- trigonal Ba₂LaP₂ [P3̄m1]: a learned potential, which relaxed it where DFT didn't equilibrium volume predicted by a machine-learned interatomic potential 38.44 A^3/atom, formation energy after relaxation with a machine-learned potential only -1.255 eV/atom, energy above the convex hull after relaxation with a machine-learned potential alone 47 meV per atom
- LiLaRhH6 [Pmmm]: a learned potential, which relaxed it where DFT didn't equilibrium volume predicted by a machine-learned interatomic potential 10.91 A^3/atom, formation energy after relaxation with a machine-learned potential only -0.394 eV/atom, energy above the convex hull after relaxation with a machine-learned potential alone 109 meV per atom
- cubic SrMgRhH₆ [F4̄3m]: the learned potential PET-MAD, at its own relaxed structure and not DFT's equilibrium volume predicted by a machine-learned interatomic potential 10.49 A^3/atom, formation energy after relaxation with a machine-learned potential only -0.467 eV/atom, energy above the convex hull after relaxation with a machine-learned potential alone 44 meV per atom
- Na2Au3Ge [R-3m]: a learned potential, which relaxed it where DFT didn't equilibrium volume predicted by a machine-learned interatomic potential 19.06 A^3/atom, formation energy after relaxation with a machine-learned potential only -0.216 eV/atom, energy above the convex hull after relaxation with a machine-learned potential alone 29 meV per atom
- rhombohedral Li₅IrPb₂ [R3m]: the learned potential PET-MAD, at its own relaxed structure and not DFT's equilibrium volume predicted by a machine-learned interatomic potential 16.98 A^3/atom, formation energy after relaxation with a machine-learned potential only -0.305 eV/atom, energy above the convex hull after relaxation with a machine-learned potential alone 56 meV per atom
- YZrPS [R3m]: a learned potential, which relaxed it where DFT didn't equilibrium volume predicted by a machine-learned interatomic potential 19.53 A^3/atom, formation energy after relaxation with a machine-learned potential only -1.845 eV/atom, energy above the convex hull after relaxation with a machine-learned potential alone 82 meV per atom
- trigonal ReTcZn [P3̄m1]: a learned potential, which relaxed it where DFT didn't equilibrium volume predicted by a machine-learned interatomic potential 14.43 A^3/atom, formation energy after relaxation with a machine-learned potential only -0.012 eV/atom, energy above the convex hull after relaxation with a machine-learned potential alone 38 meV per atom
- monoclinic CsSrN₃Cl₂ [Pm]: a learned potential, which relaxed it where DFT didn't equilibrium volume predicted by a machine-learned interatomic potential 28.26 A^3/atom, formation energy after relaxation with a machine-learned potential only -1.245 eV/atom, energy above the convex hull after relaxation with a machine-learned potential alone 146 meV per atom
- CaLa2Sn [P4/mmm]: a learned potential, which relaxed it where DFT didn't equilibrium volume predicted by a machine-learned interatomic potential 31.63 A^3/atom, formation energy after relaxation with a machine-learned potential only -0.456 eV/atom, energy above the convex hull after relaxation with a machine-learned potential alone 87 meV per atom
- tetragonal Li₇CaCu [P4/mmm]: a learned potential, which relaxed it where DFT didn't equilibrium volume predicted by a machine-learned interatomic potential 20.94 A^3/atom, formation energy after relaxation with a machine-learned potential only 0.054 eV/atom, energy above the convex hull after relaxation with a machine-learned potential alone 74 meV per atom
- hexagonal MoBe₃B₂ [P6/mmm]: a learned potential, which relaxed it where DFT didn't equilibrium volume predicted by a machine-learned interatomic potential 8.00 A^3/atom, formation energy after relaxation with a machine-learned potential only -0.074 eV/atom, energy above the convex hull after relaxation with a machine-learned potential alone 153 meV per atom
- trigonal CaScBiTe [P3m1]: a learned potential, which relaxed it where DFT didn't equilibrium volume predicted by a machine-learned interatomic potential 29.44 A^3/atom, formation energy after relaxation with a machine-learned potential only -1.227 eV/atom, energy above the convex hull after relaxation with a machine-learned potential alone 111 meV per atom